DFT results

Compound & Symmetry & Functional & Result \\
\hline
Sr2AgZn & P21/m & DFT-r2SCAN & silver electric field gradient (V_zz) -5.59 ×10²¹ V/m²; Ag quadrupolar asymmetry parameter η_Q 0.78; zinc electric field gradient (V_zz) 2.94 ×10²¹ V/m²; Zn quadrupolar asymmetry parameter η_Q 0.55; Zn quadrupolar coupling constant C_Q (absolute value) 8.68 MHz; Zn NQR frequency ν_NQR (highest line) 2.47 MHz \\
LaCoSn3 & Cmmm & DFT-r2SCAN & lanthanum electric field gradient (V_zz) -2.58 ×10²¹ V/m²; La quadrupolar asymmetry parameter η_Q 0.80; La quadrupolar coupling constant C_Q (absolute value) 12.8 MHz; La NQR frequency ν_NQR (highest line) 2.57 MHz; cobalt electric field gradient (V_zz) -3.11 ×10²¹ V/m²; Co quadrupolar asymmetry parameter η_Q 0.16 \\
Fr₂Hg₃Sn₂S₈ & P1̄ & r²SCAN+rVV10 & francium electric field gradient (V_zz) -5.71 ×10²¹ V/m²; Fr quadrupolar asymmetry parameter η_Q 0.55; tin electric field gradient (V_zz) 5.05 ×10²¹ V/m²; Sn quadrupolar asymmetry parameter η_Q 0.84 \\
Na3HfV2S6 & C2/m & DFT-r2SCAN & hafnium electric field gradient (V_zz) 7.09 ×10²¹ V/m²; Hf quadrupolar asymmetry parameter η_Q 0.15; Hf quadrupolar coupling constant C_Q (absolute value) 577 MHz; Hf NQR frequency ν_NQR (highest line) 123 MHz; vanadium electric field gradient (V_zz) -4.68 ×10²¹ V/m²; V quadrupolar asymmetry parameter η_Q 0.55 \\
CaYIO₆ & P3̄1c & DFT-r2SCAN & calcium electric field gradient (V_zz) 0.81 ×10²¹ V/m²; Ca quadrupolar asymmetry parameter η_Q 0.00; Ca quadrupolar coupling constant C_Q (absolute value) 0.802 MHz; Ca NQR frequency ν_NQR (highest line) 0.172 MHz; yttrium electric field gradient (V_zz) 11.7 ×10²¹ V/m²; Y quadrupolar asymmetry parameter η_Q 0.00 \\
AgReO4 & I41/a & DFT-r2SCAN & oxygen electric field gradient (V_zz) 3.47 ×10²¹ V/m²; O quadrupolar asymmetry parameter η_Q 0.48; O quadrupolar coupling constant C_Q (absolute value) 2.15 MHz; O NQR frequency ν_NQR (highest line) 0.619 MHz \\
KTl2NbO4 & Pmn21 & r²SCAN+rVV10 & niobium electric field gradient (V_zz) -1.88 ×10²¹ V/m²; Nb quadrupolar asymmetry parameter η_Q 0.14; Nb quadrupolar coupling constant C_Q (absolute value) 14.5 MHz; Nb NQR frequency ν_NQR (highest line) 2.42 MHz \\
K₆Te₂Se & Immm & r²SCAN+rVV10 & tellurium electric field gradient (V_zz) -0.98 ×10²¹ V/m²; Te quadrupolar asymmetry parameter η_Q 0.39; selenium electric field gradient (V_zz) 1.38 ×10²¹ V/m²; Se quadrupolar asymmetry parameter η_Q 0.05 \\
CaV₂O₄ & Fddd & r²SCAN+U & calcium electric field gradient (V_zz) 3.25 ×10²¹ V/m²; Ca quadrupolar asymmetry parameter η_Q 0.53; Ca quadrupolar coupling constant C_Q (absolute value) 3.21 MHz; Ca NQR frequency ν_NQR (highest line) 0.667 MHz; vanadium electric field gradient (V_zz) -7.27 ×10²¹ V/m²; V quadrupolar asymmetry parameter η_Q 0.40 \\
FeNi5Pd6 & P2/m & DFT-r2SCAN & iron electric field gradient (V_zz) -1.16 ×10²¹ V/m²; Fe quadrupolar asymmetry parameter η_Q 0.59 \\
Ag₂AlSnSe₄ & I4̄ & r²SCAN+rVV10 & selenium electric field gradient (V_zz) 13.0 ×10²¹ V/m²; Se quadrupolar asymmetry parameter η_Q 0.96 \\
Au2F & C2 & DFT-r2SCAN & fluorine electric field gradient (V_zz) 19.0 ×10²¹ V/m²; F quadrupolar asymmetry parameter η_Q 0.07 \\
Mn₄GaSiC₂ & P6̄m2 & DFT-r2SCAN & carbon electric field gradient (V_zz) 0.41 ×10²¹ V/m²; C quadrupolar asymmetry parameter η_Q 0.00 \\
La₅NiGe₃ & P6₃/mcm & DFT-r2SCAN & nickel electric field gradient (V_zz) 2.30 ×10²¹ V/m²; Ni quadrupolar asymmetry parameter η_Q 0.00; Ni quadrupolar coupling constant C_Q (absolute value) 9.01 MHz; Ni NQR frequency ν_NQR (highest line) 4.51 MHz; germanium electric field gradient (V_zz) 8.45 ×10²¹ V/m²; Ge quadrupolar asymmetry parameter η_Q 0.19 \\
FeNiRh₂ & I4/mmm & DFT-r2SCAN & rhodium electric field gradient (V_zz) 3.07 ×10²¹ V/m²; Rh quadrupolar asymmetry parameter η_Q 0.40 \\
Mg5Ag5Zn2 & R-3m & DFT-r2SCAN & zinc electric field gradient (V_zz) -2.22 ×10²¹ V/m²; Zn quadrupolar asymmetry parameter η_Q 0.00; Zn quadrupolar coupling constant C_Q (absolute value) 6.56 MHz; Zn NQR frequency ν_NQR (highest line) 1.97 MHz \\